DFT-r2SCAN gives the (100) surface of SrGaN [P4/nmm] (5.7 Å film) an ionization potential of 3.64 eV. DFT-r2SCAN predicts that the (001) face of tetragonal BeP<sub>2</sub> [#92] (t<sub>film</sub> = 4.2 Å) has an ionization potential of 5.57 eV. MS-B86bl predicts that a free-standing 2D crystal of monoclinic S<sub>2</sub>SeTeW<sub>2</sub> [#8] (1-layer) (remark: doubtful) has an ionization potential of 5.34 eV. SG4 gives the (010) face of monoclinic BaCs<sub>2</sub>I<sub>4</sub> [#12] (t<sub>film</sub> = 7.6 Å) an ionization potential of 5.11 eV. rMS-RPBEl predicts that a free-standing 2D crystal of rhombohedral Pt<sub>3</sub>S<sub>4</sub>SeTe [#146] (1-layer) (remark: doubtful) has an ionization potential of 5.37 eV. DFT-PBEsol gives the (001) face of orthorhombic AgClCs<sub>2</sub> [#63] (t<sub>film</sub> = 9.8 Å) an ionization potential of 2.08 eV. PBE0@PBE predicts that the (111) surface of vacancy-ordered double perovskite Cs2SnBr6 [Fm-3m] (12.5 Å film) has an ionization potential of 7.52 eV. HSE12s predicts that the (110) face of tetragonal GaPt<sub>2</sub>SbTi<sub>2</sub> [#122] (t<sub>film</sub> = 10.7 Å) has an ionization potential of 4.28 eV.